Compound; Symmetry; Functional; Result
AgLiF4; C2/c, no. 15; r2SCAN with spin–orbit coupling; "valence-band spin-splitting energy 0.00 meV; valence-band spin-splitting coefficient α 0.00 eV Å; energy separation of the spin-split conduction bands 0.00 meV; spin-splitting coefficient αCB 0.00 eV Å"
SiSeS; Ima2; r2SCAN with spin–orbit coupling; "valence-band spin-splitting energy 27 meV; energy separation of the spin-split conduction bands 3 meV"